When C17H19ClO in #2 is calculated with r2SCAN+rVV10 shifted to the HSE06 gap, the zero-frequency electronic refractive index is 1.74, the high-frequency dielectric constant is 3.01, the real refractive index (589 nm) is 1.77, the long-wavelength Δn is 0.130, the Δn(589 nm) is 0.145 and the Abbe number V_d is 28.

When Nb2HfGe2 in #127 is calculated with DFT (r2SCAN), the reflectivity for light of wavelength 450 nm is 48 %, the reflectivity for light of wavelength 550 nm is 51 %, the reflectivity for light of wavelength 633 nm is 53 % and the reflectivity for light of wavelength 650 nm is 53 %.

We ran DFT (r2SCAN) on RhRu3Zr4 in #47 and found that its bulk elastic modulus is 187 GPa.

We ran DFT (r2SCAN) on Ga3KRb in #139 and found that its magnitude of C_Q(K) is 0.182 MHz and its highest nuclear quadrupole resonance frequency of potassium is 0.091 MHz.

We ran DFT (r2SCAN) on Cu8Ir in #139 and found that its σ_abs/V for a small spherical nanoparticle in water at λ = 400–700 nm is 18 μm²/μm³ and its σ_abs/V for a small spherical nanoparticle in water at λ = 700–1350 nm is 3.9 μm²/μm³.

When BaMgCuAs2 in I-4m2 is calculated with DFT (r2SCAN), the stiffness coefficient c11 is 100 GPa, the stiffness coefficient c12 is 27.6 GPa, the stiffness coefficient c13 is 43.3 GPa, the stiffness coefficient c33 is 53.4 GPa, the stiffness coefficient c44 is 28.8 GPa and the stiffness coefficient c66 is 26.3 GPa.

We ran r2SCAN+rVV10 on YLa3S6 in #148 and found that its shortest Y–S distance is 2.70 Å and its shortest La–S distance is 2.85 Å.

When Nd7VO4Se8 in Pbam is calculated with DFT (r2SCAN), the electron DOS effective mass is 5.4 m0, the effective density of states in the conduction band at room temperature is 3.1e+20 per cm³, the spacing of the two lowest conduction bands in the spin channel of the CBM is 0.00 eV, the ΔE from CBM to opposite-spin CBM is 0.39 eV, the hole effective mass is 19 m0 and the hole DOS effective mass is 7.8 m0.

We ran r2SCAN+rVV10 on rhombohedral Ge4Sb2Te7 and found that its energy offset between the first and second valence bands is 0.16 eV.

We ran r2SCAN shifted to the HSE06 gap with spin–orbit coupling on PbNaCl3 in #63 and found that its refractive index along the a axis at 589 nm is 2.03, its refractive index n_b at 589 nm is 2.05 and its n (E ∥ c, λ = 589 nm) is 2.02.

When Pt2CuSn in I4/mmm is calculated with DFT (r2SCAN), the shear modulus is 57.7 GPa, the elastic modulus (E) is 158 GPa, the Poisson's ratio σ is 0.37, the density is 15.3 g/cm^3, the hydrostatic bulk modulus is 196 GPa and the universal anisotropy is 0.44.

When C18H8CuF4N2O4 in #2 is calculated with r2SCAN+rVV10, the shear modulus is 5.2 GPa, the elastic modulus (E) is 14.2 GPa, the Poisson's ratio σ is 0.37, the density is 2.03 g/cm^3, the hydrostatic bulk modulus is 15.0 GPa and the universal anisotropy is 6.2.

When Au6AgPd in #123 is calculated with DFT (r2SCAN), the density of states at the Fermi level with spin-orbit coupling is 0.29 per eV per atom.

We ran DFT (r2SCAN) on NbC in #194 and found that its bulk elastic modulus is 311 GPa. Measurements on NbC (Fm-3m) find a bulk modulus of 296 GPa.

When IrSc2Si3 in #8 is calculated with DFT (r2SCAN), the density of states at the Fermi level with spin-orbit coupling is 0.53 per eV per atom and the cohesive energy including spin-orbit coupling is 5.57 eV atom⁻¹.

When PbNa3K2 in #166 is calculated with DFT (r2SCAN), the spectral position of the reflectivity minimum is 460 nm and the reflectance at the dip is 56 %.